Hf2TiSiO8 in I-4m2, (001) in-plane biaxial strain of +1%; DFT (LDA); lattice constant a 6.684 Å; cell parameter along the c axis 6.071 Å; density ρ 6.869 g/cm^3; mean NN distance 1.777 Å; minimum distance from Ti to its nearest neighbors 1.778 Å; distance from Ti to its farthest first-shell neighbor 1.778 Å